First-principles data

rev-vdW-DF2 run on SiH3 on the (321) surface of molybdenum precovered with 5.4 silicon atoms per nm², simulation cell of 1.11 nm² in the surface plane (remark: an adsorbed state may be short-lived) finished: closest Si(ads)–Mo(surf) contact = 2.51 Å, closest H(ads)–Mo(surf) contact = 1.88 Å, maximum Si–H bond distance in the adsorbate = 1.67 Å